Computed values

DFT (r2SCAN) gives ScZr2Co9 in R-3m a density of 7.85 g/cm³.